Simulation summary

RPA@PBEsol predicts that Fe5Pb (P-3m1) (in the ferromagnetic phase) (remark: doubtful: it includes the strain energy of another functional's geometry) has a formation energy of 0.22 eV/atom.

MACE-MPA-0 (machine-learned potential) predicts that CuLuO2 (P6_3/mmc) has a bulk modulus of 127 GPa.

MACE-MPA-0 (machine-learned potential) gives NiPd2Sn4 (Cm) (-3% biaxial strain in the (010) plane) an energy relative to the unstrained cell of 14.00 meV/atom and a mean in-plane stress, positive in tension of -3.981 GPa.

PBEsol+DMFT gives Ag6HfMg3Ti2 (Cmmm) a largest lasting moment of a d shell in the paramagnet of 0.755 μB, a largest instantaneous moment of a d shell of 1.808 μB and a mass enhancement of the quasiparticles of 1.513.